DFT (r2SCAN) predicts that monoclinic WV₂O₅N [Pc] (far pair) has a shortest distance between the two N atoms of 4.944 Å. DFT (r2SCAN) gives triclinic Nb₂Mo₂O₉N [P1] (middle pair) a shortest distance between the two N atoms of 3.764 Å. DFT (r2SCAN) gives monoclinic Sn₄Si₂Ge₅N [Cm] (close pair) a shortest distance between the two N atoms of 3.158 Å.